DFT results

F-43m phase of InP with Y-for-In substitution at 6.25% of the In positions (doping level 1.2×10²¹ cm⁻³), periodic doping, neutral charge state, lattice vectors held at pristine r2SCAN+rVV10 values, SOC off | TASK on r2SCAN geometries (remark: not checked against measurements) | mean energy of the second-lowest Y d level in the conduction band (above the valence band edge): 4.98 eV | bottom of the second-lowest Y d level in the conduction band (above the valence band edge): 4.56 eV | top of the second-lowest Y d level in the conduction band (above the valence band edge): 5.26 eV | filling of the second-lowest Y d level in the conduction band: 0.0 % | share on Y of the second-lowest Y d level in the conduction band: 32 %